DFT results

Calculations on a freestanding (100) thin film (t = 0.8 nm) of Al (space group #225) (4-layer slab) with RPBE on rescaled r2SCAN geometries (remark: this method missed its lab check on elements' work functions) yield a WF of 4.22 eV.

Calculations on the N_O defect in amorphous InGaZnO4 (O site, first coordination shell in the undefected structure: 3 In at 2.05, 2.06, 2.12 Å) with DD-PBE0 (remark: a learned potential made the glass; not checked against measurements, and a related check on crystals missed; one site in one model; includes a lasting rearrangement of the glass) yield a transition level (+/-) below Ec of 1.29 eV and a transition level (+/-) above Ev of 2.06 eV.

With r²SCAN, we obtain for an O atom (bonded to 4 Zn; 3.13 Å from the defect) at an O vacancy (charge 0; the missing O was bonded to 4 Zn; nearest metals Zn at 1.5 Å, Zn at 1.8 Å, Zn at 1.9 Å, Zn at 3.2 Å and Zn at 3.3 Å) in amorphous In-Ga-Zn oxide (In:Ga:Zn = 1:1:4) (remark: not checked against measurements; a learned potential made the glass; with the core hole its sign may differ) an O 1s XPS binding energy shift (initial-state approximation) referenced to the mean of all O sites in the defect-free film of 0.00 eV and an O 1s binding energy shift without final-state effects, relative to the same atom in the absence of the defect of 0.00 eV.

With PBE0-D3(BJ)//ωB97X-D3(BJ), we obtain for gas-phase negative ion formation via e⁻ + ZrFCl → ZrCl + F⁻ (remark: not checked against measurements; a ground state's spin is unsure) a thermodynamic threshold energy at 0 K of 3.43 eV.

With ωB97M-V/SMD//B3LYP-D4, we obtain for HF2⁻ attack on Si(SiH3)2(OH)-H (a cluster representing silicon) with Si–H cleavage in water (3 extra explicit H2O, [etchant] = 1 M, associative pathway) (remark: this method missed its lab check) a contribution of the gas-phase electronic energy to Δ‡G at T = 25 °C of -69.0 kJ/mol, a continuum solvation term of the activation Gibbs energy ΔG‡ at 25 °C of 53.9 kJ/mol, a ZPE contribution to ΔG‡ at 25 °C of 11.6 kJ/mol, a ΔH_therm contribution to ΔG‡(25 °C) of -1.6 kJ/mol and an entropic contribution (−TΔS‡) to the Gibbs free energy of activation at 25 °C of 55.9 kJ/mol.

With PBEsol on r2SCAN geometries, we obtain for 1/3[-12-10](10-10) slip in Hf (space group #194) (2% biaxial tensile strain in the plane) (remark: not checked against measurements) an unstable stacking fault energy γ_usf with in-plane relaxation also allowed of 432 mJ/m².

Calculations on the reaction O-H* + Ru(tmm)(CO)3 → O-Ru(CO)3(tmm·H)* (Ru(tmm)(CO)3 = tricarbonyl(trimethylenemethane)ruthenium) at a full inhibitor layer of aniline (bound by aniline + OH* → C6H6N* + H2O; 3.9 per nm²), less one molecule per cell, on amorphous Ta2O5 with 4.7 OH per nm² (1.27 nm² cell, gas at 10 Pa) with transition-state theory on HSE06-D3(BJ)//r2SCAN+rVV10 (remark: not checked against measurements; one patch of a glass that a learned potential made; the slab has a lower form; with estimated vibrations) yield an Arrhenius activation energy Ea with the adsorbed state as initial state, T = 250 °C of 1.19 eV, a common logarithm of the forward reaction rate coefficient (per second, from the adsorbed state) at 250 °C of 0.8, a log10 of the back-reaction rate constant in s⁻¹ at 250 °C of 2.2 and a log10 of the site-normalised forward rate (s⁻¹) at 250 °C, reverse step neglected of -7.4.

With r²SCAN, we obtain for vanadium (V, which isn't a vacancy) on In's site in bixbyite In2O3 (space group Ia-3) (on the In site with 6 O neighbours at a mean 2.19 Å, net spin 0 μB at charge +2 and 1 μB at charge +1) (remark: from an extrapolated curve; such barriers missed their lab check, and real ones can be far lower) an Eb (Marcus), electron capture, q = +2 of 0.05 eV.

With GGA-PBEsol, we obtain for the Ar_Co defect in CoSi (space group #198) (remark: not checked against measurements) a defect formation energy relative to the lowest-energy Ar site at the Co-rich limit where a native defect becomes spontaneous of 3.30 eV, a defect formation energy relative to the lowest-energy Ar site at the Si-rich limit where a native defect becomes spontaneous of 0.00 eV and a ΔEf relative to the most stable Ar site (midpoint chemical potentials) of 1.27 eV.

Calculations on an N dangling bond (backed by three Si) near the interface of Si3N4 on Si(111) (5.2 Å into the amorphous Si3N4 from interface 1, total charge 0, reaction: N• + H2 → N-H + H) with LC-ωPBE + transition-state theory with a kT/h prefactor (remark: one path at one site in one model; not checked against measurements) yield a base-10 logarithm of the reverse rate constant (s⁻¹) including zero-point energy at 125 °C of 5.6 and a base-10 logarithm of the reverse rate constant (s⁻¹) including zero-point energy at 400 °C of 8.8.

Calculations on K on Si's site in α-Si3N4 (space group P31c) (on the 6c site with 4 N neighbours at a mean 1.74 Å) with HSE (remark: this charge state isn't settled) yield a dNN(K–N) at q = -3 of 2.47 Å and a magnitude of the K displacement from its lattice site for defect charge -3 of 2.36 Å.

Calculations on CH3C(O)N/Cu(111) with optB88-vdW//rev-vdW-DF2 (remark: the same calculation in rev-vdW-DF2 missed its lab check) yield an energy of formation from CH4(g), NH3(g), H2O(g) and H2(g) of 2.59 eV.

With GGA-PBEsol, we obtain for the [1-10]-oriented step edge on the (110) face of AlRu (space group #221) (unreconstructed single-layer step, vicinal (2 2 -1) surface, terrace width 6.0 Å, most stable edge termination in PBEsol at mid-range chemical potentials, lowest-coordinated atom 7-fold Al, excess of 0.5 Al atoms per period relative to bulk plus terraces, for the 13-fold coordinated Al atom (cutoff 3.09 Å)) an outward displacement from the bulk position normal to the vicinal surface of 0.01 Å and an average change from bulk in the lengths of bonds to neighboring atoms of -0.4 %.

With CCSD(T)//ωB97X-D3(BJ), we obtain for the gas-phase dissociation BH(OMe) → B(OMe) + H (remark: not checked against measurements) a ΔE_diss(0 K) of 2.28 eV.

With r2SCAN-D4//PBE0-D3(BJ), we obtain for the gas-phase reaction GeMe3(CH2tBu) → GeMe3 + CH2tBu a ΔH_diss(298 K) of the bond of 293.5 kJ/mol.

With transition-state theory on rev-vdW-DF2//r2SCAN+rVV10, we obtain for tricarbonyl(trimethylenemethane)ruthenium adsorbed on a full inhibitor layer of 2,2,6,6-tetramethyl-3,5-heptanedione (enol) (bound by Hthd → C11H19O2* + ½ H2; 1.9 per nm²), less one molecule per cell, on bare Ru(0001) surface (surface cell area 1.57 nm², p = 10 Pa) (remark: not checked against measurements; with estimated vibrations) a log10 θeq of the intact molecule at 250 °C, neglecting reactions of -4.3.

Calculations on an inhibitor layer of pivalic acid (bound by tBuCOOH → C5H9O2* + ½ H2) on TiN(100) (clean surface) (cell footprint 1.78 nm²) with rev-vdW-DF2//r2SCAN+rVV10 (remark: r2SCAN+rVV10 missed its lab check on layers' densities and losses; its electronic state is in doubt) yield a reaction energy per added molecule from 3.4 to 3.9 per nm² of -0.47 eV and a reaction energy per added molecule from 3.9 to 4.5 per nm² of 0.69 eV.

Calculations on an ordered monolayer of the carboxylic acid C11H5F17O2 (R-COOH → RCOO* + H*, R = 1H,1H,2H,2H-perfluorodecyl, H* on a surface anion) on bare (-111) surface of the monoclinic polymorph of HfO2 with rev-vdW-DF2 (remark: not checked against measurements; a small difference, which magnifies errors) yield a differential reaction energy per molecule from 2.29 to 3.44 molecules/nm² (negative = favorable) of -2.4 eV.

Calculations on the reaction O-H* + RuO4 → O-RuO3(OH)* on fully OH-covered 4H-SiC(0001) with one OH on each top Si site (cell footprint 0.98 nm²) with r2SCAN+rVV10 (remark: on the hexagonally stacked one of this polytype's two terraces) yield a partial charge of the reacting Ru atom at the transition state from Bader analysis of 2.46 e.

Calculations on a freestanding (111) thin film (t = 2.36 nm) of ScAl3 (space group #221) (10-layer slab at 300 K, current in the [10-1] direction) with r²SCAN (remark: not checked against measurements) yield a ballistic conductance per unit width of 12.1 G₀/nm, a ballistic electrical conductance divided by cross-section area of 0.397 ×10¹⁵ S/m², a bulk-normalized ballistic conductance per area of 0.696 and a σ/σ_bulk in the constant relaxation time approximation with τ = τ_bulk of 0.427.

Calculations on a vacancy of Mo beside a vacancy of S in free-standing monolayer 2H-MoS2 with r2SCAN+rVV10 + spin-orbit coupling (remark: such values missed their lab check) yield a donor level (+/0) above Ev of -0.10 eV, a donor level (+/0) below Ec of 1.83 eV, a Fermi-level position of the +1/0 charge-state transition, with the vacuum level as zero of -6.22 eV, an acceptor level (0/-) above Ev of 0.98 eV, an acceptor level (0/-) below Ec of 0.75 eV and a Fermi-level position of the 0/-1 charge-state transition, with the vacuum level as zero of -5.14 eV.

With DD-RSH-CAM, we obtain for the Zr_Si defect in low quartz (SiO2) a dNN(Zr–O) at q = +2 of 1.85 Å, a magnitude of the Zr displacement from its lattice site for defect charge +2 of 1.64 Å, a dNN(Zr–O) at q = +1 of 1.87 Å, a magnitude of the Zr displacement from its lattice site for defect charge +1 of 1.30 Å, a dNN(Zr–O) at q = 0 of 1.91 Å and a magnitude of the Zr displacement from its lattice site for defect charge 0 of 0.20 Å.

With HSE06 on r2SCAN geometries, we obtain for an O atom (bonded to 4 In; 2.75 Å from the defect) at an O vacancy holding one H (charge +1; as H on metal; the missing O was bonded to 3 In and 1 Zn; nearest metals Zn at 1.9 Å, In at 2.1 Å, In at 2.2 Å, In at 2.4 Å and In at 3.6 Å) in amorphous 4:1:1 indium-gallium-zinc oxide (remark: such values missed their lab check; a learned potential made the glass) a C_Q(¹⁷O) of 1.77 MHz.

With ωB97M-V/SMD//B3LYP-D4, we obtain for the intermediate in the aqueous cleavage of the Si-N bond of Si(OH)3-NH2 (a cluster model of silicon nitride) by H3PO4 with H3O⁺ (3 further explicit waters, etchant at 1 mol/L, its parts already together, associative path; at this point: adduct) a Wiberg bond index of the Si–N bond to the leaving group of 0.43, a central Si atomic charge (IAO) of 1.86 e and a partial charge on the leaving nitrogen from intrinsic atomic orbital analysis of -0.77 e.

With r2SCAN-D4//PBE0-D3(BJ), we obtain for the gas-phase reaction cyclo[CH(CH2CH3)CH2CH2CH2CH2] → cyclo[C(CH2CH3)CH2CH2CH2CH] + H2 (remark: not checked against measurements) a reaction enthalpy at 298 K of 103.4 kJ/mol.

With ωB97X-D3(BJ), we obtain for gaseous CHFCl2⁻ (doublet, in loosely held pieces, anion of: dichlorofluoromethane) a ZPVE of 0.487 eV, a smallest harmonic wavenumber of 61 cm⁻¹ and a highest ν_harm of 2921 cm⁻¹.

Calculations on the NH adlayer on the Si-terminated Mo3Si(110) surface (1.35 nm² of surface per periodic cell) with optB88-vdW//rev-vdW-DF2 (remark: not checked against measurements) yield an average formation energy per adsorbate at a coverage of 0.7 nm⁻², relative to gas-phase NH3 and H2 of -0.42 eV, an average formation energy per adsorbate at a coverage of 3.0 nm⁻², relative to gas-phase NH3 and H2 of -0.48 eV, an average formation energy per adsorbate at a coverage of 5.9 nm⁻², relative to gas-phase NH3 and H2 of -0.49 eV and an average formation energy per adsorbate at a coverage of 8.9 nm⁻², relative to gas-phase NH3 and H2 of -0.40 eV.

With r2SCAN+rVV10, we obtain for tetragonal (P42/nmc) HfO2 with Gd on 3.12% of the cation sites and Ta on 3.12% of the cation sites (stress-free, one quasi-random Hf30GdTaO64 cell) (remark: the cell is held, and may deform if free; the atoms moved further after the cell was relaxed, which leaves some stress) an ω_eff of the polar phonons of 171 cm⁻¹.

Calculations on tetragonal (P4mm) BaTiO3(001) sandwiched between RuO2-terminated SrRuO3(001) electrodes under short-circuit conditions (17 cation planes thick, ending in BaO, cubic perovskite SrRuO3 strained to fit the film, abrupt single-domain model, with Ca in place of all the outermost cations at its top interface) with PBEsol on r2SCAN+rVV10 geometries (remark: not checked against measurements) yield a net energy change on reversing the polarization from down to up of -0.02 J m⁻².

With transition-state theory on r2SCAN+rVV10, we obtain for the reaction W-[C2H6Si]* + HfCl4 → W-HfCl3* + [C2H6Si]Cl* at a full inhibitor layer of dichlorodimethylsilane (bound by SiMe2Cl2 → SiC2H6* + 2 Cl*; 2.0 per nm²) on bare W(110) surface (surface cell area 1.48 nm², p = 10 Pa) (remark: not checked against measurements; from a constrained structure, not a true saddle; with estimated vibrations) a log10 of the prefactor of the reaction from the adsorbed state in s⁻¹ at 250 °C of 13.1 and a common logarithm of the forward reaction rate coefficient (per second, from the adsorbed state) at 250 °C of -10.6.

With LAK on r2SCAN geometries, we obtain for an H atom (neighbours Zn at 1.62 Å (which has 3 O), In at 2.00 Å (5 O); nearest O at 2.52 and 2.53 Å) at an O vacancy holding one H (charge -1; as H on metal; the missing O was bonded to 2 In and 1 Zn; nearest metals Ga at 1.1 Å, Zn at 1.8 Å, Zn at 2.0 Å, In at 3.3 Å and Zn at 3.4 Å) in amorphous 3:1:1 indium-gallium-zinc oxide (remark: such values missed their lab check, which had only other elements; a learned potential made the glass; it may ionize in a larger cell; metals trap two of the electrons, and in HSE06 such forms are almost never as stable as charge +1) a ²H quadrupolar coupling constant (C_Q) of 0.057 MHz and an asymmetry parameter η of the electric field gradient tensor of 0.40.

With r2SCAN+rVV10, we obtain for acetylacetone (enol) adsorbed on Si(100)-(2×1), with one OH and one H on each dimer, and every OH on the same side of the row (coverage 0.85 per nm², reacted: 1 of its O on 1 Si, 1 of its C on 1 Si, inserted into a surface bond, and in the surface 1 Si-Si bond opened) (remark: not checked against measurements; other products may be lower) an E_ads for reactive adsorption from the gas phase (negative if exothermic) of -1.23 eV.